Simulation summary

- CrMoCo8 in P4/m: GGA-PBEsol (remark: doubtful) cell volume per atom 11 Å³ per atom
- cobalt digermanide (CoGe<sub>2</sub>) in Cmce, +3.6% shear deformation between [001] and [100]: CHGNet 0.3.0 (machine-learned potential) energy relative to the unstrained structure -0.055 meV per atom, shearing stress 0.027 GPa
- Sn<sub>2</sub>Ge<sub>4</sub>SiC in Fmm2, uniaxially strained by +2.4% along [001]: SevenNet-0 (machine-learned potential) (remark: doubtful: it relaxed to a cell whose proportions differ from the given one's by over 8%) lowest Γ-point phonon frequency excluding acoustic modes (imaginary reported as negative) 58.03 1/cm
- Sc<sub>2</sub>NiAs (scandium nickel arsenide) in Amm2: DFT-LDA calculated band gap 0.0 eV
- Si3GeS6Se2 in P1: PET-MAD-S 1.6+D3(BJ) (machine-learned potential) E<sub>f</sub> -0.7 eV per atom
- MgHgTe2 in P3m1: PET-OMAD-S (machine-learned potential) elastic tensor component C<sub>44</sub> 8.90 GPa, Hill-averaged Poisson ratio 0.370, polycrystalline longitudinal sound velocity 2.973 km s⁻¹, transverse acoustic velocity v<sub>T</sub> in polycrystalline form 1.351 km s⁻¹, Debye temperature from elastic wave velocities 140.0 K
- TiV<sub>2</sub>Cr intermetallic in P4/mmm: WC density of states within about 0.2 eV of the Fermi energy 1.605 states/eV per atom, average Fermi velocity 2.870 10⁵ m/s
- Ge<sub>4</sub>Te<sub>3</sub>Se in R3m: r²SCAN (remark: doubtful: so small a gap may close between the k-points) calculated band gap 0.1 eV
- NbPt in P4/nmm, on the lattice of WPt: HSEsol calculated band gap 0.0 eV; vs experiment: unstrained NbPt (phase not stated): band gap 0 eV (a metal, no gap)
- ZrTiGe in I4/mmm: r²SCAN (remark: without LO-TO splitting) maximum zone-center phonon frequency (no LO-TO splitting) 308 1/cm
- BiSbV2O8 in P2, +3% biaxial strain in the (100) plane: PET-OMat-S (machine-learned potential) energy relative to the unstrained structure 3.119 meV per atom, average in-plane normal stress (+ tensile, − compressive) 0.832 GPa
- HfPt<sub>2</sub>S<sub>5</sub>Se in P3m1: HSE06+D3(BJ) cell volume per atom 19 Å³ per atom
- Ta<sub>2</sub>NbV<sub>3</sub>AsP<sub>5</sub> in Cm: r²SCAN E<sub>f</sub> -0.9 eV per atom
- InAl<sub>4</sub>P<sub>5</sub> (indium aluminum phosphide) in I-4: GGA-PBEsol static dielectric constant ε<sub>0</sub> 11
- CoPdAgIn intermetallic in Pmmm, at the lattice parameters of PtPdAgIn: WC net magnetic moment μ 0.3 μB per atom
- ZrV<sub>3</sub>Ru<sub>4</sub> intermetallic in Im-3m: HSE cell volume per atom 15 Å³ per atom
- GaBr2I in P-1, at 8 GPa: BEEF-vdW cell volume per atom 27 Å³ per atom
- SbSeI in C2/m: MACE-MPA-0+D3(BJ) (machine-learned potential) ω<sub>max</sub>(Γ) of the simulation cell 214.1 1/cm
- Ca<sub>3</sub>IrC<sub>4</sub> (calcium iridium carbide) in C2/m: HSEsol calculated band gap 0.0 eV
- MgZn2Sn3O6 in Fmm2: r²SCAN electron band mass 0.27 m₀
- BaSrGe (barium strontium germanide) in F-43m: r²SCAN bulk modulus B 26 GPa
- Ba<sub>2</sub>Cu<sub>2</sub>CoO<sub>2</sub>S<sub>2</sub> in I4/mmm, at 3 GPa: GGA-PBEsol cell volume per atom 16 Å³ per atom
- MgAg<sub>2</sub>SiTe<sub>4</sub> in I-42m: MACE-MPA-0 (machine-learned potential) E<sub>f</sub> -0.3 eV per atom
- Ti<sub>4</sub>AlSiN<sub>2</sub> in P-6m2: GGA-PBEsol intrinsic resistivity at 300 K 21 μΩ-cm
- KRbS (potassium rubidium sulfide) in P6<sub>3</sub>/mmc: GGA-PBEsol m<sub>h</sub>* (harmonic average over directions) 0.686 m₀
- MgZrRu<sub>4</sub> intermetallic in F-43m, biaxially strained by +3% in the (001) plane, cell otherwise fixed: HSE (remark: without LO-TO splitting) maximum zone-center phonon frequency (no LO-TO splitting) 267 1/cm
- Ba2SbH in P4/nmm: GGA-PBEsol E<sub>f</sub> -0.9 eV per atom
- ScSn<sub>3</sub>C<sub>3</sub>N in Pm, at the lattice parameters of GaSn<sub>3</sub>C<sub>3</sub>N: HSE average nearest-neighbor distance 2.106 angstrom, mean Sc-site bond distance (CN = 4) 2.142 angstrom
- Nb<sub>2</sub>Pd intermetallic in Fmmm, biaxially strained by +1% in the (100) plane, cell otherwise fixed: OFR2 density of states within about 0.2 eV of the Fermi energy 0.729 states/eV per atom, average Fermi velocity 4.987 10⁵ m/s, energy relative to the unstrained structure 3.835 meV per atom, average in-plane normal stress (+ tensile, − compressive) 4.049 GPa
- ZrTiPt<sub>2</sub>Si<sub>2</sub> (zirconium titanium platinum silicide) in P-4m2: sX-LDA lowest Γ-point phonon frequency excluding acoustic modes (imaginary reported as negative) 102.9 1/cm
- Zn<sub>2</sub>ZrTi intermetallic in P4mm, at the lattice parameters of Mg<sub>2</sub>ZrTi: r²SCAN density of states within about 0.2 eV of the Fermi energy 0.712 states/eV per atom, average Fermi velocity 3.815 10⁵ m/s, unscreened plasma energy averaged over polarisation directions 4.449 eV, Drude plasma frequency for light polarized in the basal plane 4.776 eV, bare c-axis plasma frequency ω<sub>p</sub>,c 3.708 eV, orientation-averaged ρλ product 13.89 10⁻¹⁶ Ω m²
- Pd3Ga2 in I4/mmm: LAK density of states within about 0.2 eV of the Fermi energy 0.305 states/eV per atom